{"compound": "HfCoSi (hafnium cobalt silicide)", "space_group": "Pnma, no. 62", "system": "(010) slab, film thickness 5.7 Å", "method": "DFT-PBEsol", "surface formation energy [J m⁻²]": 2.67}
{"compound": "PbMn2Cl6 (lead manganese chloride)", "space_group": "P-31m, no. 162", "system": "(11-20) slab, film thickness 6.4 Å", "method": "DFT-PBEsol", "net magnetization [μ_B/atom]": 1.11}
{"compound": "Ba-In-Ga compound Ba5InGa2", "space_group": "I4/mcm, no. 140", "method": "TM", "density of states within about 0.4 eV of the Fermi energy [states/eV per atom]": 1.180}
{"compound": "TaNbC2 (tantalum niobium carbide)", "space_group": "P4/nmm, no. 129", "system": "(100) slab, film thickness 6.3 Å", "method": "DFT-r2SCAN", "surface formation energy [J m⁻²]": 3.34}
{"compound": "K2MnH6 (potassium manganese hydride)", "space_group": "Fm-3m, no. 225", "system": "Al(Mn), 1 out of 4", "method": "LAK", "net magnetic moment of the simulation cell (spin only) [μB]": 10, "largest atomic spin magnetic moment [μB]": 3.192}
{"compound": "Mg5Rh4Pd", "space_group": "P4/mmm", "method": "PET-OMAD-S (machine-learned potential)", "remark": "without LO-TO splitting", "highest optical phonon frequency at Γ [cm-1]": 329}
{"compound": "La2Au2Al", "space_group": "P4/mbm", "method": "DFT-PBEsol", "density of states within about 0.2 eV of the Fermi energy [states/eV per atom]": 0.706, "G_Hill [GPa]": 21.96, "Young's modulus (Voigt–Reuss–Hill average) [GPa]": 60.17, "single-crystal elastic constant C11 [GPa]": 85.13, "single-crystal elastic constant C12 [GPa]": 66.85, "single-crystal elastic constant C13 [GPa]": 73.13}
{"compound": "TaFeRhZn", "space_group": "F-43m", "system": "(110) surface, 8.5 Å film", "method": "DFT-r2SCAN", "density of states within about 0.2 eV of the Fermi energy [states/eV per atom]": 0.654, "spin polarization ratio near the Fermi energy [%]": -13.00, "largest atomic spin magnetic moment [μB]": 2.556}
{"compound": "Ga3AlSeTe5", "space_group": "Cm", "system": "(010) surface, 6.2 Å film", "method": "HISS", "calculated minimum direct band gap [eV]": 2.208}
{"compound": "Mg-Sc-Co compound MgSc2Co", "space_group": "P4/mmm, no. 123", "system": "Hf(Sc), 1 out of 16", "method": "DFT-PBEsol", "substitution energy E_sub [eV]": 0.33}
{"compound": "Y3PdAg2", "space_group": "P-3m1", "system": "(11-20) surface, 5.0 Å film", "method": "r²SCAN+SOC", "remark": "doubtful", "density of states within about 0.2 eV of the Fermi energy [states/eV per atom]": 0.980}
{"compound": "Hf3Pd4Bi2Sb2 (hafnium palladium bismuth antimonide)", "space_group": "Fmm2, no. 42", "system": "V(Pd)^×, 33-atom supercell, elemental reference states", "method": "WC", "remark": "doubtful: it includes the strain energy of another functional's geometry", "ΔEf [eV]": 1.93}
{"compound": "Au-Ag compound Au5Ag7", "space_group": "Pmm2, no. 25", "system": "V(Ag)^× (site 4 of 5), 36-atom host supercell", "method": "DFT-r2SCAN", "average nearest-neighbor outward relaxation at the defect site [Å]": -0.041, "greatest distance moved by any host atom [Å]": 0.055}
{"compound": "K4H4Se2Mo5O23", "space_group": "C2, no. 5", "system": "N(O) (site 1 of 24), 1 out of 46", "method": "DFT (LDA)", "remark": "doubtful", "calculated maximum gap around the Fermi energy [eV]": 1.669}
{"compound": "LuZrCoNiAl", "space_group": "Pmm2, no. 25", "method": "MACE-MPA-0 (machine-learned potential)", "B0 [GPa]": 113}
{"compound": "Ba2ZnNAs(010) surface", "space_group": "P2_1/m, no. 11", "system": "film thickness 6.2 Å", "method": "HISS", "calculated minimum direct band gap [eV]": 0.951}
{"compound": "pyroxene-type BiGaO3(001) surface", "system": "film thickness 19.8 Å", "method": "r²SCAN+SOC", "EA [eV]": 2.97}
{"compound": "Ga4PAsSb2", "space_group": "I-4, no. 82", "system": "S(P), 1 out of 4", "method": "DFT-PBEsol", "substitution energy E_sub [eV]": 0.27}
{"compound": "MgO", "space_group": "P63mc", "system": "(11-20) surface, 6.5 Å film", "method": "TM", "remark": "doubtful: it includes the strain energy of another functional's geometry", "surface formation energy [J m⁻²]": 1.57, "observed": "MgO (phase not stated): surface energy 1.2 J/m² (single crystal, effective cleavage initiation energy, approximate mean, precracked and tested at 77 K, double-cantilever beam cleavage)"}
{"compound": "Ba2SrCl6", "space_group": "P-62m", "system": "S substituting for Cl (12-fold site), 5.56% S", "method": "DFT-r2SCAN", "calculated maximum gap around the Fermi energy [eV]": 2.817, "calculated gap between the highest occupied and lowest unoccupied levels [eV]": 0.966}
{"compound": "SrRh2O6", "space_group": "P-31m", "system": "neutral O interstitial, 27-atom cell, from the pure elements", "method": "r²SCAN+D3(BJ)-ATM", "ΔEf [eV]": 0.48}
{"compound": "Ag8Sb (silver antimonide)", "space_group": "I4/mmm, no. 139", "system": "(110) slab, film thickness 12.3 Å", "method": "DFT-r2SCAN", "density of states within about 0.2 eV of the Fermi energy [states/eV per atom]": 0.309}
{"compound": "Sc-Pt-Ag-Cu compound Sc4Pt2AgCu", "space_group": "R-3m, no. 166", "system": "Cu(Ag)^×, 32-atom supercell, elemental reference states", "method": "r²SCAN+SOC", "remark": "doubtful: it includes the strain energy of another functional's geometry", "ΔEf [eV]": -0.05}
{"compound": "Sc2NiAs (scandium nickel arsenide)", "space_group": "Amm2, no. 38", "system": "(010) slab, film thickness 9.1 Å", "method": "DFT-PBEsol", "E_vac − EF [eV]": 3.90}